First-principles data

* Sc₂GeO₄ in #166, under an applied pressure of 1.5 GPa: HSE06 hybrid DFT calculated Eg (direct) 3.243 eV
* MgZnO₂ in #166: DFT-LDA structural energy difference relative to the Pna21 form -5.47 meV per atom
* MgCd2Zn4Te7 in R3m: r2SCAN meta-GGA heat of formation -0.6 eV atom⁻¹
* C5H4N2O3S2 in P-1, -1.2% biaxial strain in the (001) plane: rVV10 (remark: doubtful: the cell isn't fully relaxed) calculated Eg (direct) 2.194 eV
* Li2MnZrSe4 in P2/m, spins alternating (010) planes: HSE06 hybrid DFT largest atomic spin magnetic moment 4.476 Bohr magnetons
* Fr₂TeCl₆ in #225, (110) biaxial strain, ε = +2.4%: GGA-PBEsol strong optical absorption onset E_onset at 10 μm⁻¹ 2.949 eV, spectral reflectance at 589 nm 14.92 %, n(589 nm) 2.259, k (589 nm) 0.000, n(193 nm) 1.435, k (193 nm) 0.141
* La₂RuTiO₆ in #123: r2SCAN meta-GGA atomic volume 12 Å3/atom
* Zr2PtNiGe2 in R3m: GGA-PBEsol hole effective mass (harmonic mean over directions) 0.694 mₑ, polycrystalline shear modulus in the Voigt-Reuss-Hill approximation 72.07 GPa, VRH-averaged elastic modulus E 187.1 GPa, elastic stiffness constant C11 250.1 GPa, elastic stiffness constant C12 109.4 GPa